Computed values

At the PBE level, MnFeF6 (P21/c) shows a density of 3.47 g/cm3, a formation energy ΔE_cp relative to the most competing phases of 27 meV/atom, an atomization energy per atom of 4.27 eV per atom and a total DOS at the Fermi energy of 0.30 per eV per atom.

At the r2SCAN with spin-orbit coupling level, PbO (R3) shows a Rashba parameter at the conduction band minimum (r2SCAN) of 0.76 eV Å, a single-axis share of the spin texture at the conduction band minimum in r²SCAN of 45 %, an overall proportion of CBM spin polarization along one axis from r2SCAN of 39 % and a r2SCAN VBM valley splitting of 0.000 meV.

According to HSE06, Cs4AuSbCl10 (Cmmm) has a calculated band gap of 0.53 eV.

According to r2SCAN, Ca3Lu5Ni4Ge12 (Pmmm) has an E_form of -0.68 eV per atom.

At the r2SCAN level, NaLiReAl (P4/nmm) (spin-restricted) shows a density of 5.39 g/cm3, an atomization energy per atom of 3.54 eV per atom and a total DOS at the Fermi energy of 0.35 per eV per atom.

At the r2SCAN level, TlU2Se6 (Immm) shows a density of 7.67 g/cm3, a formation energy ΔE_cp relative to the most competing phases of 5 meV/atom, an atomization energy per atom of 4.32 eV per atom and a total DOS at the Fermi energy of 0.11 per eV per atom.

At the r2SCAN level, full-Heusler Fe2NbGa (spin-restricted) shows an E_form of -0.10 eV per atom.

According to r2SCAN, Li4Mn2(CN2)N2 (I4/mmm) has a density of 2.91 g/cm3, a formation energy ΔE_cp relative to the most competing phases of 34 meV/atom and an atomization energy per atom of 4.23 eV per atom.

According to r2SCAN, LiFe4As4 (P4mm) has a largest atomic magnetic moment of 2.85 μ_B, a saturation magnetic polarisation J_s of 0.00 T, a magnitude of the spin polarization at the Fermi level of 0.0 % and an energy by which FM order is favored over the best competing order of -138 meV per magnetic atom.

At the r2SCAN level, TiRe2O6 (C2/m) shows a magnetic moment of 0.00 μ_B/atom.

At the r2SCAN level, CaNb2O4 (Pnnm) shows a calculated band gap of 1.44 eV.

At the r2SCAN+rVV10 level, Pb3TaS2 (P-6m2) shows an E_form of -0.64 eV per atom.

According to r2SCAN, LuCo4Ge2 (P42/mnm) has a calculated band gap of 0.00 eV.

At the r2SCAN level, Cs2NiF5 (P4/mmm) shows an E_form of -2.61 eV per atom.

At the a fit to the RPA's screening (on r2SCAN's bands) level, CsPF6 (R-3) shows an inverse screening length μ of 1.44 Å⁻¹.

At the HSE06 level, BiGaO3 (Pcca) shows an atomic volume of 14.0 Å3/atom.